Simulation summary

Sn2NbSe2Te4 (space group P3m1) was studied in HSE06+D3(BJ) (remark: doubtful: it includes the strain energy of another functional's geometry), where its ΔEf equals -0.3 eV/atom.